Calculated properties

When NiNa2F5 [C2/c, monoclinic] is calculated with r2SCAN+U, the isochoric specific heat capacity (298 K) is 0.841 kJ/(kg K).
We ran DFT (r2SCAN) on Ho4Na5Si4O16F [I-4, tetragonal] and found that its isochoric specific heat capacity (298 K) is 0.475 kJ/(kg K).
When anatase TiO2 is calculated with DFT (r2SCAN), the isochoric specific heat capacity (298 K) is 0.692 kJ/(kg K).
We ran DFT (r2SCAN) on RbLiSO4 [P21/c] and found that its isochoric specific heat capacity (298 K) is 0.630 kJ/(kg K).